Computed values

SiO2/Si0.5Ge0.5(001) interface with the Si0.5Ge0.5 strained to Si, Si dangling bond (backed by two Si and one Ge, a centre of the Pb family) near the interface, 0.9 Å into the Si0.5Ge0.5 from interface 1, total charge 0, reaction: Si-Cl + H2O → Si-OH + HCl; r2SCAN + harmonic transition-state theory (remark: one path at one site in one model; only H's modes are counted, with one too many at the saddle; no tunnelling; not checked against measurements); hydrogen/deuterium rate ratio of the forward reaction at 125 °C 1.4; hydrogen/deuterium rate ratio of the forward reaction at 400 °C 1.2; deuterium kinetic isotope effect (k_H/k_D) for the backward reaction at 125 °C 0.5; deuterium kinetic isotope effect (k_H/k_D) for the backward reaction at 400 °C 0.7